Calculated properties

r²SCAN+rVV10 predicts that Cr/Al(100) (single adatom) has a shortest distance to an Al atom at the most stable adsorption site of 2.65 Å, an adsorption height at the most stable site, measured from the clean surface's topmost atom of 1.63 Å and an unsigned Hirshfeld spin moment of the adatom in its ground-state adsorption site of 4.33 μ_B.